HSE predicts that a neutral vacant Pb site (Va_Pb) in AuI7Pb2 [P-1, triclinic] (30-atom cell) has a calculated highest occupied to lowest unoccupied eigenvalue gap of 1.435 eV.